{"formula": "anatase TiO2 supercell of 16 formula units with 1 Dy and 1 Ta substituting for Ti", "case": "lowest in energy of the arrangements tried, cell shape and volume relaxed, space group P1", "xc": "r2SCAN+rVV10", "remark": "not checked against measurements", "effective coordination number of Dy": 5.8, "largest displacement of Dy from its ideal site [Å]": 0.01, "mean bond length of Ta [Å]": 1.975, "shortest bond of Ta [Å]": 1.947, "effective coordination number of Ta": 5.9, "largest displacement of Ta from its ideal site [Å]": 0.02}